Computed values

SOGGA11 run on orthorhombic Sr2Nb2O7 (strontium pyroniobate) (Cmc2_1) finished: calculated band-gap energy = 2.89 eV [expt.: band gap = 4.1 eV ((110) layered perovskite)]
N12-SX run on monoclinic Ca4AlGa3O10 (C2) finished: calculated band-gap energy = 4.65 eV
HSE06 run on Mo4GaGeC2 (P-6m2) finished: calculated band-gap energy = 0.00 eV
HSE06 run on orthorhombic HfNbN2(010) (Pbcm), d_slab = 10.5 Å finished: calculated band-gap energy = 0.00 eV
HSE06 run on monoclinic CoSeBr (C2/m) finished: calculated band-gap energy = 1.83 eV
HSE12s run on monoclinic K2W2O7 (potassium ditungstate) (P2_1/c), (010) face, d_slab = 6.9 Å finished: calculated band-gap energy = 3.90 eV
LDA run on monoclinic CoMnS3 (P2_1/m) finished: calculated band-gap energy = 0.00 eV
PBEsol+DMFT run on cubic PdSbF6(001) (Fm-3m), d_slab = 4.2 Å finished: calculated band-gap energy = 1.73 eV